First-principles data

* AsSbSeTe2, sheet: DFT-PBEsol electron affinity 4.27 eV
* InSbTe3, sheet, +1.6% biaxial strain in its plane: DFT-PBE (remark: doubtful) electron affinity 4.93 eV